Simulation summary

| Crystal | Symmetry | Functional | ΔE_f [eV/atom] |
|---|---|---|---|
| La2PdPt2 | Immm | r²SCAN | -1.1 |
| BNb4Si | No. 124 | r²SCAN | -0.6 |
| Ca2ScPd4Ga3 | P-4m2 | r²SCAN | -0.8 |
| La2Rh2Sn3 | No. 12 | r²SCAN | -0.8 |
| F4LiPu | No. 88 | r²SCAN | -3.8 |
| C5H5AgO4 | P21 | r2SCAN+rVV10 | -0.5 |
| CeLi4P2 | No. 166 | r²SCAN | -1.0 |
| HfPt2Zn | No. 225 | r²SCAN | -0.9 |
| MnZn2 | No. 191 | r²SCAN | -0.1 |
| Sr2La4As3O2 | I4/mmm | r2SCAN+rVV10 | -2.1 |
| D023 Pd3Tl | - | r²SCAN | -0.2 |
| Mg2SrZn | No. 129 | r²SCAN | -0.1 |